{"formula": "HfGe₇O₁₆", "sg": "Fmmm, orthorhombic", "xc": "DFT-r2SCAN", "electronic part of the relative permittivity at the r²SCAN level": 4.15}
{"formula": "Ge₄Se₃S", "sg": "P1̄, triclinic", "xc": "DFT-r2SCAN", "electronic part of the relative permittivity at the r²SCAN level": 12.26}
{"formula": "Li₂Sr₂Mg₂SiTe₃", "sg": "Pm, monoclinic", "xc": "DFT-r2SCAN", "electronic part of the relative permittivity at the r²SCAN level": 6.81}
{"formula": "K₃TlNbO₃F₃", "sg": "Aem2, orthorhombic", "xc": "DFT-r2SCAN", "electronic part of the relative permittivity at the r²SCAN level": 3.28}
{"formula": "ZnInAsTe", "sg": "Pmn21", "xc": "DFT-r2SCAN", "electronic part of the relative permittivity at the r²SCAN level": 9.55}
{"formula": "Bi₃InS₆", "sg": "P2₁/m, monoclinic", "xc": "DFT-r2SCAN", "electronic part of the relative permittivity at the r²SCAN level": 11.25}
{"formula": "Li₂CdSnTe₄", "sg": "I4̄2m, tetragonal", "xc": "DFT-r2SCAN", "electronic part of the relative permittivity at the r²SCAN level": 6.96}
{"formula": "InS", "sg": "Pnnm, orthorhombic", "xc": "DFT-r2SCAN", "electronic part of the relative permittivity at the r²SCAN level": 7.75}